Simulation summary

Compound & Space group & Case & Functional & Remark & Result \\
\hline
alpha-quartz SiO₂ & - & complex of a H interstitial and Hf at the Si position (Hᵢ–Hf_{Si}), charge -1, C1 symmetry, local vibrational mode: the highest of 4, mainly a stretch of Hf-H & DFT (r2SCAN) & - & harmonic wavenumber 1659 cm-1; harmonic wavenumber (72-site cell, one k-point) 1638 cm-1 \\
aqueous cleavage of the Si-O bond of Si(CH(CH3)2)(OH)2-OSiH3 (a cluster model of a low-k film or a silane's monolayer) by HF with H3O⁺ & - & 3 additional explicit water molecules, 1 M preassociated etchant, associative pathway & ωB97M-V/C-PCM//B3LYP-D4 & this method missed its lab check & Gibbs energy of the reactant complex relative to the separated reactants (25 °C) 34.2 kJ/mol; Gibbs energy of the first transition state relative to the separated reactants (Si-F forms and 2 H transfers, 25 °C) 68.3 kJ/mol; Gibbs energy of the first intermediate relative to the separated reactants (adduct, 25 °C) 26.0 kJ/mol; Gibbs energy of the second transition state relative to the separated reactants (H transfer, 25 °C) 49.1 kJ/mol; Gibbs energy of the second intermediate relative to the separated reactants (adduct, 25 °C) 45.2 kJ/mol; Gibbs energy of the third transition state relative to the separated reactants (H transfer, 25 °C) 46.9 kJ/mol \\
Al3Sc & Pm-3m & free-standing 2.16 nm diameter [100] nanowire, 88 atoms per repeat, as Al66Sc22, 300 K, current along the wire & RPBE on rescaled r²SCAN geometries & not checked against measurements; the k-mesh may miscount a channel & ballistic conductance 17.5 G₀; ballistic conductance per cross-sectional area 0.360 ×10¹⁵ S/m²; ratio to the bulk's ballistic conductance per area 0.628; ratio to the bulk's conductivity (at the same constant relaxation time) 0.356 \\
α-Al₂O₃ & R3̄c, #167 & Sb at the Al position (Sb_{Al}), charge +2, atom: Al with 6 O at 1.80 to 2.10 Å, 2.8 Å from the defect & HSE06 ΔSCF on r²SCAN geometries & such values missed their lab check, which had only other elements & core-level Al 2p binding-energy shift (relative to the perfect crystal) 1.22 eV \\